* ordered ScSe0.25S0.75 (space group Pm-3m, no. 221): PET-OMAD-S (machine-learned potential) isotropic aggregate V_S 3.601 km s⁻¹, elastic-constant Debye temperature T_D 458.2 K
* Li3Cu (space group Pm-3m): PET-OMAD-S (machine-learned potential) isotropic aggregate V_S 2.248 km s⁻¹, elastic-constant Debye temperature T_D 304.2 K
* ordered KI0.5Br0.5 (space group P4/mmm, no. 123): PET-OMAD-S (machine-learned potential) isotropic aggregate V_S 1.468 km s⁻¹, elastic-constant Debye temperature T_D 143.3 K
* ordered Mg2Si0.75Ge0.25 (space group Pm-3m, no. 221): PET-OMAD-S (machine-learned potential) isotropic aggregate V_S 4.170 km s⁻¹, elastic-constant Debye temperature T_D 495.1 K
* Cd2SeS (space group Cm): PET-OMAD-S (machine-learned potential) isotropic aggregate V_S 1.712 km s⁻¹, elastic-constant Debye temperature T_D 193.1 K
* GaBPSb (space group P3m1, no. 156): GGA-PBEsol isotropic aggregate V_S 3.579 km s⁻¹, elastic-constant Debye temperature T_D 441.9 K
* CaLa (space group P4/mmm, no. 123): DFT-LDA isotropic aggregate V_S 1.691 km s⁻¹, elastic-constant Debye temperature T_D 171.9 K
* Ba2Mg4SbAs3 (space group Cm): PET-OMAD-S (machine-learned potential) isotropic aggregate V_S 2.617 km s⁻¹, elastic-constant Debye temperature T_D 284.7 K
* Al4PAsSb2 (space group I-42m, no. 121): GGA-PBEsol isotropic aggregate V_S 3.021 km s⁻¹, elastic-constant Debye temperature T_D 341.2 K
* FeSeS (space group Pmn21, no. 31): PET-OMAD-S (machine-learned potential) isotropic aggregate V_S 4.168 km s⁻¹, elastic-constant Debye temperature T_D 562.6 K
* Si2GeSn (space group Pmm2), +2.25% biaxial strain in the (001) plane: GGA-PBEsol isotropic aggregate V_S 3.189 km s⁻¹, elastic-constant Debye temperature T_D 361.9 K
* Mg3ZnO4 (space group P4/mmm), -2.4% biaxial strain in the (001) plane: GGA-PBEsol isotropic aggregate V_S 5.096 km s⁻¹, elastic-constant Debye temperature T_D 803.2 K